We ran DFT (r2SCAN) on Bi_{Te} (site 1 of 3) in ordered Hg0.2Zn0.8Te [I-4m2, No. 119] (1-in-25 replacement) (remark: doubtful) and found that its total magnetic moment per cell is 0.286 μB and its maximum local spin moment is 0.046 μB.
We ran AM05+U on H_{i}× in tusionite (MnB2SnO6) (supercell of 40 atoms) and found that its total magnetic moment per cell is 19 μB and its maximum local spin moment is 4.675 μB.
We ran r2SCAN+D3(BJ) on a neutral As vacancy (next to 4 B) in Ga2AlB2As5 [R3m] (30-atom cell) (remark: doubtful: the moment doesn't fit the electron count, so bands are partly filled on this k-mesh) and found that its total magnetic moment per cell is 1.75 μB and its maximum local spin moment is 0.297 μB.
When Hf_{Mg} in antifluorite Mg2Ge (1-in-16 replacement) is calculated with DFT-PBEsol (remark: doubtful: the moment doesn't fit the electron count, so bands are partly filled on this k-mesh), the total magnetic moment per cell is 1.167 μB and the maximum local spin moment is 0.192 μB.
When V_{P}× (site 1 of 2) in In3PAsSb [P-4m2, No. 115] (supercell of 24 atoms) is calculated with DFT (r2SCAN) (remark: doubtful), the total magnetic moment per cell is 0.333 μB and the maximum local spin moment is 0.029 μB.
We ran DFT-PBEsol on Sb substituting for Mg (site 2 of 2) in Mg3V2O8 [Cmce] (1 in 6) and found that its total magnetic moment per cell is 1 μB and its maximum local spin moment is 0.310 μB.
When Ag_{Sr} in Sr2SnO4 (strontium tin oxide) [Cmce, No. 64] (1-in-8 replacement) is calculated with vdW-DF, the total magnetic moment per cell is 1 μB and the maximum local spin moment is 0.314 μB.
When a neutral Li interstitial in TlGeVCl6 [P312] (27-atom cell) is calculated with WC, the total magnetic moment per cell is 7 μB and the maximum local spin moment is 2.199 μB.